According to RPBE ΔSCF on r²SCAN+rVV10 geometries, bare TiN(111), ending in Ti (remark: its lab check passed, but had no case like this; its calibration, in a metal, may not carry over) has a Ti 2p3/2 XPS peak position in the bulk (interior line, binding energy from the Fermi level, calibrated to one measured peak) of 454.75 eV.
According to r2SCAN, WSi2 (I4/mmm, No. 139) (C11b, uniaxial strain ⊥ (100), transverse lattice vectors fixed) (remark: past the first instability in r2SCAN) has a min. phonon freq. (18% tensile strain, small-supercell q-points, excl. Γ acoustic modes, imaginary if < 0) of -2.35 THz.
According to ωB97X-D3(BJ), gaseous Rh(MeCp)⁻ (quartet, anion of: (methylcyclopentadienyl)rhodium) has a minimum center–ligand bond length r(Rh–C) of 2.314 Å and a center-to-ligand d_max(Rh–C) of 2.328 Å.
At the r²SCAN+rVV10 level, the reaction Ru(chd)(CO)3 → C9H7O3Ru* + H* (by C-H scission; Ru(chd)(CO)3 = tricarbonyl(1,3-cyclohexadiene)ruthenium) at a full inhibitor layer of butanal (bound by butanal → C4H7O* + ½ H2; 3.8 per nm²), less one molecule per cell, on pristine Ru(0001) (lateral cell area: 1.57 nm²) (remark: an unconfirmed saddle; the inhibitors move aside, over an unknown barrier) shows a C–H distance of the forming or breaking bond in the activated complex of 1.37 Å, a H–Ru distance of the forming or breaking bond in the activated complex of 1.77 Å and a C–Ru distance of the forming or breaking bond in the activated complex of 2.22 Å.
According to ωB97M-V/C-PCM//B3LYP-D4, HF2⁻-induced splitting of Si(SiH3)2(OH)-GeH3 (SiGe model cluster) at its Si–Ge bond under aqueous conditions (associative attack at 1 molar etchant, with 3 more water molecules included explicitly) (remark: this method missed its lab check; the change with temperature is unreliable; rough, as its top isn't a saddle; ωB97M-V's barriers for Ge and SiGe are far above those from measured etch rates) has a log10 of the per-bond transition state theory rate in s⁻¹ at 80 °C in 1 M etchant of 2.5.
At the PBEsol + Landauer transport level, Ni at the Σ3 (111)[1-10] symmetric tilt grain boundary in bcc Mo (dopant on Mo site, 2.91 dopant atoms/nm²) (remark: the same calculation in r2SCAN missed its lab check on pure metals' clean boundaries) shows an impurity-induced excess boundary resistance (resistance × area) of 0.013 fΩ m², an area-specific resistance of 0.783 fΩ m², a mean electron reflection probability of 49.5 % and a Landauer conductance per unit cross-sectional area of 0.6324 ×10¹⁵ S/m².
At the HSE06//r²SCAN+rVV10 level, the removal of one surface atom as GeF(g) on initially bare Ge(100), with buckled dimers (p(2×2)), after adsorbing 7.8 F per nm² (1.28 nm² cell) (remark: not checked against measurements; a rebuilt layer, which a real surface needn't reach; an upper bound) shows a ΔE_removal at the most favorable site found, with any ligands drawn from the surface of 3.74 eV.
At the ωB97M-V/SMD//B3LYP-D4 level, acid hydrolysis of the Si–N bond in the silicon nitride cluster model Si(NHSiH3)2F-NHSiH3 by H3O⁺ in aqueous solution (associative attack at 1 molar etchant, with 3 more water molecules included explicitly) (remark: this method missed its lab check) shows an electronic energy of the adduct (third intermediate) referenced to the infinitely separated reactants of -74.8 kJ/mol, an electronic energy of TS4 (Si–N bond cleavage) relative to the separated reactants of -47.5 kJ/mol and an E_elec(PC) rel. to isolated reactants of -116.3 kJ/mol.